Simulation summary

- amorphous SiO2 with 4.1 OH per nm², full inhibitor layer of isopropanol (bound by iPrOH → C3H7O* + H*, opening a bond of the surface), 1.45 nm² cell, 1.4 molecules per nm²: r2SCAN+rVV10 (remark: one more molecule would fit; one patch of a glass that a learned potential made; sensitive to the site; the slab has a lower form; this layer may not form) covered area fraction (van der Waals spheres) 0.33, widest opening diameter 7.3 angstrom, mean top-atom height of the adsorbed molecules above the surface 3.8 angstrom